Calculated properties

Within GW (G0W0 from PBE), cubic sodium iodide NaI (Fm-3m) (at 1 GPa) is found to have a calculated minimum vertical band gap of 5.727 eV. When NaI (Fm-3m) at ambient pressure is measured, the band gap is 5.86 eV.

PdS (Fm-3m) was studied in MACE-MPA-0 (machine-learned potential), where its Hill-averaged shear modulus G_H equals 26.70 GPa, its E_Hill equals 74.25 GPa, its energy difference ΔE with respect to the P42/m phase equals 204.7 meV atom⁻¹, its Poisson's ratio (Voigt–Reuss–Hill average) equals 0.390, its polycrystalline longitudinal elastic wave velocity v_l equals 4.579 km/s and its isotropic aggregate V_S equals 1.942 km/s.

Within PET-OMAD-S (machine-learned potential), a two-dimensional crystal of niobium tungsten sulfide NbWS₄ (+2% uniaxial strain in its plane, at right angles to a shortest lattice vector, other dimensions held) is found to have a total energy per atom referenced to zero strain of 3.866 meV atom⁻¹ and an in-plane uniaxial stress (+ tensile, − compressive) of 2.035 N/m.

γ-Ge3N4 (Fd-3m) (-1% uniaxial strain along [110]) was studied in PET-OMAD-S (machine-learned potential), where its total energy per atom referenced to zero strain equals 1.287 meV atom⁻¹ and its uniaxial stress (tension positive) equals -4.161 GPa.

bcc Fe was studied in revTPSS, where its net magnetization equals 2.16 μ_B/atom. When Fe (Im-3m) is measured, the saturation moment per atom is 2.218 μB.

orthorhombic cesium barium bromide CsBaBr₃ (Pnma) was studied in r²SCAN, where its formation energy equals -2.45 eV/atom.

Within LDA, monoclinic Pd₂Se₃S (P2₁) (-1% uniaxial strain along [010]) (remark: doubtful) is found to have a mean density of states in a window of roughly ±0.4 eV centred on E_F of 0.209 states/eV per atom.

Within EAM (force field), WMo (Cmme) (+1.6% biaxial strain in the (001) plane) is found to have a total energy per atom referenced to zero strain of 12.10 meV atom⁻¹ and a direction-averaged in-plane stress σ_ip (positive for tension) of 7.459 GPa.

Sr2TiPbO6 (Fm-3m) was studied in SevenNet-0 (machine-learned potential), where its Hill-averaged shear modulus G_H equals 63.25 GPa, its E_Hill equals 162.7 GPa, its elastic tensor component C11 equals 231.2 GPa, its elastic tensor component C12 equals 74.90 GPa and its elastic tensor component C44 equals 54.88 GPa.

CuPt-ordered GaAlAs₂ (+3.6% uniaxial strain along [0001], other dimensions held) was studied in PBE0@PBE, where its calculated E_g equals 1.96 eV.

trigonal indium gallium arsenide InGaAs₂ (P3m1) (+1.5% biaxial strain in the (11-20) plane) was studied in GGA-PBEsol, where its calculated E_g equals 0.00 eV. Measurements on unstrained Ga0.5In0.5As (alloy, F-43m) find a band gap of 0.75 eV.

hexagonal tantalum niobium carbide TaNbC₂ (P-6) (-1.6% biaxial strain in the (0001) plane) was studied in CHGNet 0.3.0 (machine-learned potential), where its V/N equals 12.1 Å³ per atom.

Within rigid-ion Morse (force field), monoclinic ZrGe₂SiO₈ (C2) is found to have a V/N of 19.4 Å³ per atom.

B4P2AsSb (Pmm2) (+2% uniaxial strain along [001]) was studied in GFN1-xTB (tight binding) (remark: without LO-TO splitting), where its highest optical phonon frequency at Γ equals 730 cm-1.

Within r²SCAN, orthorhombic tungsten molybdenum chromium carbide W₂MoCrC₄ (Pmm2) (Pmm2 order with 67% unlike pairs) is found to have an a-axis lattice constant of 2.882 angstrom, a b of 5.562 angstrom, a lattice parameter c of 4.968 angstrom, a crystallographic density D_x of 11.76 g/cm3 and a mean nearest-neighbor separation of 2.141 angstrom.

Fe2SiSn2 (Cmce) was studied in GGA-PBE, where its calculated lowest unoccupied minus highest occupied band energy on the Brillouin-zone sampling grid (can exceed the band gap, 0 if smaller than 0.1 eV) equals 0.00 eV.

Within SevenNet-0 (machine-learned potential), tetragonal lead tin titanium oxide Pb₂SnTiO₆ (I4mm) is found to have a formation energy of -1.87 eV/atom.

Within HSEsol, orthorhombic Sn₂GeSi₅ (Cmm2) is found to have a calculated E_g of 0.65 eV.

stannite-type Cu₂ZnGeTe₄ (+1% biaxial strain in the (001) plane) was studied in r²SCAN, where its total energy per atom referenced to zero strain equals 1.061 meV atom⁻¹ and its direction-averaged in-plane stress σ_ip (positive for tension) equals 0.661 GPa.

cubic CaTiO₃ (Pm-3m) (-1% biaxial strain in the (001) plane) was studied in GW (G0W0 from PBE), where its calculated minimum vertical band gap equals 3.799 eV. Experiment gives unstrained CaTiO3 (orthorhombic perovskite, Pnma) a smallest direct gap of 3.5 eV (Gamma-Gamma, approximate).

Within MACE-MPA-0 (machine-learned potential), L10 FePt is found to have a Hill-averaged shear modulus G_H of 87.69 GPa, an E_Hill of 230.6 GPa, an elastic tensor component C11 of 391.4 GPa, an elastic tensor component C12 of 106.6 GPa, an elastic tensor component C13 of 162.5 GPa and an elastic tensor component C33 of 246.5 GPa.

Within GGA-PBEsol, cubic K-Bi compound K₃Bi (Fm-3m) (at 2 GPa) is found to have an electron band mass of 0.09 m₀.

trigonal tin platinum sulfide SnPtS₄ (P-3m1) (+1.5% biaxial strain in the (0001) plane) was studied in GW (G0W0 from PBE), where its calculated E_g equals 0.96 eV.

hexagonal potassium zinc antimonide KZnSb (P6₃mc) was studied in GGA-PBEsol, where its harmonic average of the effective mass of holes over crystal directions equals 0.108 m₀.